Calculated properties

* Zn2Cd3SSe4 [Imm2]: vdW-DF2 (remark: doubtful: the gap is so narrow that the bands may be inverted) directionally averaged hole effective mass (harmonic mean) 0.108 mₑ
* TiOsTl2 [F-43m]: BEEF-vdW formation enthalpy 0.73 eV atom⁻¹
* RbO2Cl [Cmcm]: r2SCAN meta-GGA calculated band gap 2.87 eV
* Ag2CdGeS4 [I-42m], +2% [100] uniaxial strain, lateral dimensions fixed: PBEsol+D3(BJ) calculated band gap 0.47 eV [lab value: unstrained Ag2CdGeS4 (orthorhombic): band gap 2.32 eV]
* Ta2NbIr [P4/mmm]: LDA (VWN)+SOC average DOS within approximately ±0.2 eV of the Fermi level 0.695 states/eV per atom, mean magnitude of the group velocity on the Fermi surface 4.098 10⁵ m/s
* A15 Ti3Ir [Pm-3n]: GGA-PBEsol formation enthalpy -0.59 eV atom⁻¹
* AgCu2PS4 [Pmn21], uniaxial [010] strain of +2.4%: r2SCAN meta-GGA distance from Cu to its farthest first-shell neighbor 2.322 Å, average lateral strain -0.744 %
* LaYCu2In6 [Amm2]: GGA-PBEsol mean atomic volume 22.6 A^3/atom
* ordered LaSb0.2P0.8 [Immm]: MACE-MPA-0 (machine-learned potential) bulk modulus 64 GPa
* n = 2 Ruddlesden–Popper Sr3Ti2O7, under biaxial strain of -1.6% in the (001) plane: DFT-LDA E_strain 7.661 meV/atom, average in-plane stress (tensile positive) -6.098 GPa
* CrNi2 [P63/mmc], using the CrRh2 cell parameters: SevenNet-l3i5 (machine-learned potential) (remark: without LO-TO splitting) maximum zone-center phonon frequency (no LO-TO splitting) 330 1/cm
* TiNbSb [I4mm]: GGA-PBEsol lowest optical phonon frequency at Γ (imaginary shown as negative) 173.3 1/cm, basal-plane ρe-ph at room temperature 28.33 μΩ-cm, c-axis ρe-ph at room temperature 21.40 μΩ-cm, dimensionless electron–phonon coupling λel-ph 0.334, conduction-electron mean free path at room temperature 6.311 nm